Simulation summary

According to r²SCAN, Sc4Bi3Se [Cmmm] (Immm order with 42% unlike pairs) has a density of 7.203 g/cm³, an avg. NN distance rNN of 2.909 Å, a lattice parameter a of 8.343 Å, a unit-cell edge length b of 11.77 Å and a lattice parameter c of 4.158 Å.